Calculated properties

r2SCAN on PBEsol geometries predicts that a random distribution of interstitial nitrogen in Al3Zr [#139] (Strukturbericht D023, 5.8 defects/100 lattice sites) (remark: the interstitials may not be on their most stable site) has a rough share of the projected density of states at the Fermi level (on Zr) of 70 %, a rough share of the projected density of states at the Fermi level (on Al) of 24 % and a rough share of the projected density of states at the Fermi level (on N) of 6 %.